First-principles data

With r2SCAN, we obtain for hydrogen substituting for oxygen (H_O) in amorphous InGaZnO$_{4}$ generated with a cooling rate of 3 K/ps (charge state 0, H bonded to two Ga atoms (1.68 and 1.98 Å), closest O 2.64 Å away from H) (remark: a learned potential made the glass) a H Bader charge of -0.48 e.

With r2SCAN, we obtain for H interstitial at the (111) coherent twin boundary in Rh in Fm$\bar{3}$m, No. 225 a Bader charge on H at the most stable fault site of -0.12 e, a distance between hydrogen and its closest atom at the energetically most favorable site in the fault of 1.941 Å, a Bader charge on H in the bulk-like region far from the fault of -0.10 e, a H nearest-neighbour distance far from the fault plane of 1.939 Å and a V$_{rel}$ (far from the fault) of 2.5 Å³.